When TiF (space group #186) (pressure: 10 GPa) is calculated with DFT-PBEsol (remark: doubtful: it includes the strain energy of another functional's geometry), the enthalpy relative to the P42/mmc phase is -133.9 meV/atom.